Within r2SCAN with half a core hole, an O atom (neighbours Zn at 1.95 Å (which has 6 O), Ga at 1.95 Å (6 O), Zn at 2.00 Å (5 O), In at 2.17 Å (7 O)) in amorphous-phase InGaZnO$_4$ (quenched, defect-free, sample ID 7, 1 eV broadening applied, energy calibrant: measured ZnO peak) (remark: not checked against measurements; a learned potential made the glass) is found to have a X-ray absorption cross-section σ at O K-edge peak 1 of 3 of 0.87 Mb, a maximum cross-section σ$_{max}$ of O K-edge absorption peak 2 of 3 of 1.27 Mb and a maximum cross-section of the 3rd of 3 peaks in the O K-edge absorption spectrum of 0.45 Mb.